Computed values

| crystal | system | functional | remark | reaction energy of the ligand's uptake [eV] |
|---|---|---|---|---|
| β-ZrF4 (100) facet | reaction Zr(NH3)* + NH3(g) → Zr(NH3)2* at a top Zr atom (originally bonded to 6 F), 1.54 nm^2 surface supercell | r²SCAN+rVV10 | not checked against measurements | -1.19 |
| clean (0001)-oriented α-Al2O3 slab | reaction Al(CH3COO)* + CH3COOH(g) → Al(CH3COO)2* + H* (on O) at a top Al atom (originally bonded to 3 O), 1.37 nm^2 surface supercell | RPBE//r²SCAN+rVV10 | not checked against measurements | -2.27 |
| CdF2(111) facet | reaction Cd* + F* + SiCl4(g) → CdCl* + SiFCl3(g) at a top Cd atom (originally bonded to 7 F), 1.50 nm^2 surface supercell | ωB97M-V//r²SCAN+rVV10 | not checked against measurements | -1.29 |
| CuCl(110) | reaction Cu* + Cl* + CH3COOH(g) → Cu(CH3COO)* + HCl(g) at a top Cu atom (originally bonded to 3 Cl), 1.60 nm² cell | ωB97M-V//r²SCAN+rVV10 | not checked against measurements; the whole slab distorted, so it may not be the real surface | 0.65 |